amorphous InGaZnO4 with a low mass density of 4.75 g cm⁻³, Ga atom (bonded to 5 O; 3.88 Å from the defect) at interstitial H (charge -1; as H on metal; nearest metals Ga at 1.5 Å, In at 3.0 Å, Ga at 3.2 Å, Ga at 3.4 Å and Ga at 3.5 Å) by LAK on r2SCAN geometries (remark: such values missed their lab check; a learned potential made the glass; usually not the lowest form at this charge) -> gallium-71 quadrupolar coupling C_Q -18.7 MHz